Simulation summary

At the revPBE level, an orthorhombic AlNbO$_4$(010) slab [No. 60] (16.9 Å film) shows a theoretical band gap of 2.60 eV. According to DFT-PBE, monoclinic ordered Sc$_{0.75}$In$_{0.25}$N [No. 11] has a shortest distance between two atoms of 2.215 Å. At the DFT-PBEsol level, an orthorhombic ordered W$_{0.5}$Mo$_{0.5}$N(110) slab [No. 25] (5.0 Å film) shows a work function of 3.89 eV. According to r2SCAN+D3(BJ), trigonal Zn3SSeTe [No. 156] has a theoretical widest gap near the Fermi level of 0.906 eV and a theoretical gap between filled and empty levels of 0.906 eV. According to optB88-vdW, a trigonal Si$_2$CGe(11-20) slab [No. 156] (5.2 Å film) has a work function of 5.13 eV. According to DFT (LDA), an isolated sheet of 1T-SnSe$_2$ (2 layers) has a hole mass (harmonic mean over directions) of 0.304 m_e. According to PBE+D3(BJ), an isolated sheet of rhombohedral GaTe [No. 160] (2 layers) (remark: doubtful) has an ionization energy of 4.89 eV. Measurements on GaTe (C2/m) find an ionisation energy of 4.95 eV. At the DFT-PBEsol level, Zr on the vanadium site (next to 6 Si, 4 Ta and 2 V) in orthorhombic V$_2$TaMoSi$_4$ [No. 25] (12.5% Zr) shows a density of states within about 0.4 eV of the Fermi level of 0.619 states/eV per atom. According to PBE0@PBE, an orthorhombic ordered InP$_{0.8}$As$_{0.2}$(100) slab [No. 44] (8.5 Å film) has an electron affinity of 3.60 eV. According to DFT-PBEsol, Ta on the W site in trigonal TiWN [No. 156] (1 in 9) has a lattice constant a of 2.982 Å, a lattice constant c of 4.671 Å, a mean distance from the doped site to its 3 nearest neighbours of 2.120 Å and a change in volume per atom of 0.571 %. According to EAM (force field), a tetragonal CoAgCu(110) slab [No. 107] (9.2 Å film) has a surface energy of 1.35 J/m². According to DFT (r2SCAN), P on the O site in tetragonal ZrO$_2$ [No. 137] (12.5% P) has a lattice constant c of 5.539 Å, a mean distance from the doped site to its 2 nearest neighbours of 2.680 Å and a change in volume per atom of 13.24 %. At the r2SCAN+rVV10 level, Pr [P63/mmc] shows a magnetic moment of 3.08 μB per atom. At the PBE+D3(BJ) level, rhombohedral ordered InTe$_{0.5}$Se$_{0.5}$ [No. 160] shows a volume of 32.0 Å³ per atom. At the MACE-MPA-0+D3(BJ) (machine-learned potential) level, a neutral S vacancy in tungstenite (WS$_2$) [No. 194] (under +2.4% of biaxial strain in the (0001) plane, 24-atom cell, W-rich) shows a formation energy of 2.17 eV. According to DFT (r2SCAN), monoclinic GaAl$_6$As$_7$ [No. 8] has a theoretical widest gap near the Fermi level of 1.661 eV and a theoretical gap between filled and empty levels of 1.661 eV.